Computed values

the aqueous cleavage of the Al-N bond of Al(OH)F(H2O)-NHAl(OH)2(H2O) (a cluster model of AlN) by H3PO4 (3 further explicit waters, etchant at 1 mol/L, a path on which the metal first binds the new group) was studied in LC-ωPBE-D3(BJ)/SMD//B3LYP-D4 (remark: this method missed its lab check; the change with temperature is unreliable; rough, as its top isn't a saddle; the metal has fewer neighbors than in many solids, so may react far more easily than its film; the metal may hold too few waters; ωB97M-V's barriers on metals are below measured ones; forms with a further bridge, which can be much lower, were left out), where its log10(k_Eyring/s⁻¹) per bond at 80 °C with 1 mol/L etchant equals 2.9 and its log10(k_Eyring/s⁻¹) per bond at 160 °C with 1 mol/L etchant equals 4.9. Within r2SCAN+rVV10, SiH₂I₂/fluorinated rutile-TiO₂(110) (F_t 5.2 nm⁻², F_br 5.2 nm⁻²) (coverage 0.87 per nm², intact) (remark: the gap nearly closes, so it's sensitive to the cell and method; the surface is metastable, as it has a lower form; at best metastable, as a reacted form is lower in r2SCAN+rVV10) is found to have a shortest non-bonded adsorbate I to surface F distance of 3.38 Å, a largest change in I-Si bond length on adsorption of 0.004 Å and a largest change in Si-H bond length on adsorption of 0.000 Å. Within r2SCAN meta-GGA, a Ga atom (bonded to 5 O; 3.90 Å from the defect) at interstitial H (charge -1; as H on metal; nearest metals Ga at 1.5 Å, Ga at 2.2 Å, Ga at 2.6 Å, Ga at 3.2 Å and Ga at 3.3 Å) in amorphous InGaO_x (In/Ga = 1/5) (remark: not checked against measurements; a learned potential made the glass; usually not the lowest form at this charge; without the cell's charged background, about 0.2 eV higher per unit of positive charge; with the core hole its sign may differ) is found to have a Ga 1s binding energy shift in the initial-state approximation, relative to the Ga mean in the pristine film of -0.04 eV and an initial-state Ga 1s core-level shift (CLS) from the same atom's binding energy in the pristine structure of -0.01 eV. a threefold-coordinated C atom with one dangling bond and three Si neighbours, near the interface between SiO₂ and 4H-SiC(11̄00) (1.2 Å into the 4H-SiC from interface 2, total charge 0, reaction: C• + H2 → C-H + H) was studied in r2SCAN meta-GGA (remark: one path at one site in one model; the same calculation in HSE06 missed its lab check), where its ΔE‡ (forward) equals 0.75 eV, its reverse energy barrier equals 0.48 eV and its energy change of the reaction (products minus reactants) equals 0.27 eV. A Ga atom (with a share of the trapped electrons; neighbours O at 1.86, 1.87 and 1.91 Å; nearest metal Ga at 2.40 Å; 2.39 Å from the defect) at interstitial H (charge -1; as a hydroxyl; nearest metals Ga at 2.3 Å, Ga at 2.4 Å, Ga at 2.4 Å, Zn at 2.7 Å and Ga at 3.1 Å) in amorphous Ga-Zn oxide (Ga:Zn = 5:1) was studied in r2SCAN ΔSCF (remark: not checked against measurements; a learned potential made the glass; metals trap two of the electrons; includes a lasting rearrangement of the glass; without the cell's charged background, about 0.2 eV higher per unit of positive charge), where its Ga 2p core-level shift (CLS) from the mean Ga binding energy in the pristine film equals -0.87 eV. Within HSE06 + one-dimensional multiphonon theory, a pair made of substitutional nitrogen on the oxygen site and a hydrogen interstitial in bixbyite In₂O₃ (net spin 1 μB at charge +1 and 0 μB at charge 0, in a metastable form at charge +1) (remark: one charge is never the lowest (negative U); the host also self-traps holes; from an extrapolated curve; such values missed their lab check badly, and real capture can be far faster) is found to have a direct multiphonon-emission cross section for valence-band hole capture at 300 K, q = 0 of 4.5e-15 cm², a direct multiphonon-emission cross section for valence-band hole capture at 150 K, q = 0 of 6.9e-15 cm², a direct multiphonon-emission cross section for valence-band hole capture at 450 K, q = 0 of 3.4e-15 cm², a hole trapping coefficient at 300 K via direct multiphonon emission, trap charge state 0 prior to capture of 2.4e-08 cm³/s and an Ea(σp) near 300 K, q = 0 before capture of -0.02 eV. C–H bond scission in adsorbed ethylcyclopentadienyl to give cyclo[C(CH₂CH₂)CHCHCHCH]* + H* on Ir(100) was studied in harmonic transition-state theory on RPBE//rev-vdW-DF2, where its log10 of the rate constant of the forward reaction in s⁻¹ at 200 °C equals 5.0, its log10 of the rate constant of the forward reaction in s⁻¹ at 300 °C equals 6.2, its log10 of the rate constant of the forward reaction in s⁻¹ at 400 °C equals 7.0 and its log10 kb (s⁻¹ per site, unit coverages) at 300 °C equals 5.3. Within r2SCAN meta-GGA, a pair made of substitutional magnesium on the titanium site and a hydrogen interstitial in antiferrodistortive SrTiO₃ (charge -1, Cs symmetry, atom: the defect's H, with 1 O, 1 Mg and 2 Sr as neighbours) (remark: the perfect host has unstable modes in r2SCAN) is found to have an on-site force constant along the stiffest axis (all other atoms fixed) of 42.3 eV/Å², an on-site force constant along the intermediate principal axis (all other atoms fixed) of 3.43 eV/Å², a self-force constant along the softest principal axis with the rest of the lattice frozen of 3.26 eV/Å² and a harmonic ZPE(H) − ZPE(D) of 93 meV. Within HSE06 hybrid DFT, a pair made of substitutional strontium on the hafnium site and an oxygen vacancy in monoclinic HfO₂ (on the O site with 3 Hf neighbours at a mean 2.08 Å, net spin 0 μB at charge +2 and 1 μB at charge +1, in a metastable form at charge +2) (remark: may be a broken-symmetry spin state; one charge is never the lowest (negative U); such energies were too low in their lab check) is found to have a photon energy of vertical emission on electron capture at charge +2, if radiative of 4.18 eV. Within PBE0-D3(BJ)/SMD//B3LYP-D4, the reaction Si(SiH₃)F₂-SiH₃ + H2O (Si-Si cleavage, aqueous, Si cluster model) (6 further explicit waters, in pure water, associative path) (remark: this method missed its lab check) is found to have a Gibbs free energy of activation ΔG‡ at 25 °C for the greatest climb from the reactants or any previously reached minimum of 61.8 kJ mol⁻¹ and a log10(k_Eyring/s⁻¹) per bond at 25 °C in pure water of 2.0. Si–Ge bond cleavage in SiH₂(GeH₃)-GeH₃ (a cluster model of SiGe) by F⁻ in aqueous solution (4 further explicit waters, etchant at 1 mol/L, associative path) was studied in ωB97M-V/SMD//B3LYP-D4 (remark: this method missed its lab check; no saddle was found, so a constrained structure stands in for it), where its relative electronic energy of TS2 (Si-Ge scission, separated reactants as zero) equals 13.7 kJ mol⁻¹ and its electronic energy of the third transition state (formation of the Si–O bond) with respect to the isolated reactants equals 16.2 kJ mol⁻¹. An Al atom (bonded to 3 N at 1.88 to 1.90 Å; 1.9 Å from the defect's centre; 3.6 Å into the Al0.25Ga0.75N from the interface at the N face (000-1) of GaN) at an N vacancy (charge 0; spin moment 1 μB; 4.1 Å into the Al0.25Ga0.75N from the interface at the N face (000-1) of GaN) in a stack of pseudomorphic Al₀.₂₅Ga₀.₇₅N/GaN(0001) was studied in HSE06 ΔSCF (remark: atoms' shifts narrowly missed their lab check; one small model of the interface; the alloy is an ordered stand-in; the mean of any spin-split line; includes a move of the unpaired electrons, which photoemission may not show; the frozen core made Al's shifts 12% off in test molecules), where its change in the same atom's Al 2p binding energy on introducing the defect equals 0.02 eV.